First-principles data

the transition state in the aqueous cleavage of the Sc-N bond of Sc(OH)2(H2O)-NHSc(OH)2(H2O) (a cluster model of ScN) by acid hydrolysis with H3O⁺, 3 further explicit waters, etchant at 1 mol/L, hydrolysis; at this point: Sc-N breaks and 2 H transfers | ωB97M-V/SMD//B3LYP-D4 | Sc-N Wiberg bond order (bond to the leaving group) 0.13 | intrinsic atomic orbital charge on the central Sc 1.37 e | intrinsic atomic orbital charge on the leaving N -1.01 e
ScF₂(H₂O)-NHSc(OH)₂(H₂O) in water, reactant state, dash marks the bond to be attacked | ωB97M-V/SMD//B3LYP-D4 | Sc-N Wiberg bond order (bond to the leaving group) 0.49 | intrinsic atomic orbital charge on the central Sc 1.55 e | intrinsic atomic orbital charge on the leaving N -1.04 e | HOMO energy -10.775 eV | LUMO energy (may be a diffuse state) 0.477 eV